First-principles data

Task: estimate the r2SCAN+rVV10 result for TiHg$_2$Te$_4$ [I$\bar{4}$].
Answer: bulk modulus 28 GPa

Task: estimate the r2SCAN+rVV10 result for NbScC$_2$ [R$\bar{3}$m].
Answer: bulk modulus 238 GPa